DFT results

With HSE06 hybrid DFT, we obtain for NiAm6Si2S14 in P3 a calculated band gap of 1.19 eV.
With HSE06 hybrid DFT, we obtain for PuLi₂RbCl₆ in R3̄ a calculated band gap of 3.64 eV.
Calculations on NpGdO₄ in P4/mmm with r2SCAN meta-GGA yield a calculated band gap of 0.41 eV.
Calculations on CeCsTeS in P6̄m2 with r2SCAN+rVV10 yield a calculated band gap of 0.92 eV.
Calculations on KBaHgAs in F-43m with HSE06 hybrid DFT yield a calculated band gap of 1.11 eV.
With r2SCAN meta-GGA, we obtain for Fe3Ni in R-3m a calculated band gap of 0.00 eV.
Calculations on Sc6IrCu5 in Cmmm with r2SCAN meta-GGA yield a calculated band gap of 0.00 eV.
With HSE06 hybrid DFT, we obtain for GdAgCs₂Br₆ in Fm3̄m a calculated band gap of 4.54 eV.
With HSE06 hybrid DFT, we obtain for C₂₃H₁₃NO₂ in P2₁/m a calculated band gap of 2.33 eV.
With HSE06 hybrid DFT, we obtain for Ag2Mo3O10 in C2/m a calculated band gap of 0.86 eV.
With r2SCAN meta-GGA, we obtain for Ir₃RhLa₂As₄ in P4̄m2 a calculated band gap of 0.00 eV.
With r2SCAN meta-GGA, we obtain for AuZr₂ in I4/mmm a calculated band gap of 0.00 eV.